MACE-MPA-0 (machine-learned potential) predicts that Ag2In2SeTe3 (C2) has a ΔH<sub>f</sub> of -0.35 eV/atom.
r²SCAN+D3(BJ)-ATM predicts that ZrS2 (R-3m) has a ΔH<sub>f</sub> of -1.87 eV/atom. Experimentally, ZrS2 (hexagonal, P-3m1) has a formation enthalpy of -577.4 kJ/mol (298 K).
HSE06 hybrid DFT gives orthorhombic TiTaNi<sub>2</sub>Si<sub>2</sub> (Amm2, no. 38) (remark: doubtful: it includes the strain energy of another functional's geometry) a ΔH<sub>f</sub> of -0.37 eV/atom.
r²SCAN+rVV10 predicts that orthorhombic Ti<sub>6</sub>V<sub>6</sub>Mn<sub>2</sub>Cu (Fmmm, no. 69) (remark: doubtful: it includes the strain energy of another functional's geometry) has a ΔH<sub>f</sub> of -0.03 eV/atom.
HSE06 hybrid DFT gives tetragonal Fe<sub>4</sub>Co<sub>3</sub> (I4/mmm, no. 139) (remark: doubtful: it includes the strain energy of another functional's geometry) a ΔH<sub>f</sub> of -0.38 eV/atom.
r2SCAN meta-GGA gives TiNi2Cu (P4/mmm) a ΔH<sub>f</sub> of -0.28 eV/atom.
MACE-MPA-0 (machine-learned potential) gives CaIrO4 (P21/c) a ΔH<sub>f</sub> of -1.60 eV/atom.
DFT (PBEsol) gives Ga8P6AsSb (Amm2) a ΔH<sub>f</sub> of -0.33 eV/atom.
r2SCAN meta-GGA gives rhombohedral PtNi<sub>2</sub>Sn<sub>4</sub> (R-3m, no. 166) a ΔH<sub>f</sub> of -0.30 eV/atom.
optB88-vdW gives Y2Al (Pnma) (remark: doubtful: it includes the strain energy of another functional's geometry) a ΔH<sub>f</sub> of -0.35 eV/atom.
DFT (PBEsol) predicts that monoclinic Ba<sub>3</sub>V<sub>4</sub>O<sub>13</sub> (C2/c, no. 15) has a ΔH<sub>f</sub> of -2.78 eV/atom.
r²SCAN+SOC gives hexagonal HfCu<sub>2</sub> (P6/mmm, no. 191) (remark: doubtful: it includes the strain energy of another functional's geometry) a ΔH<sub>f</sub> of -0.14 eV/atom.